DFT results

According to r2SCAN meta-GGA, Y_W substitutional defect in amorphous WSi$_2$ (mean value over the sites sampled) (remark: not checked against measurements; a learned potential made the glass; sites were chosen for an easy hop of the host's atom) has a vacancy exchange barrier with a neighboring W vacancy of 0.65 eV.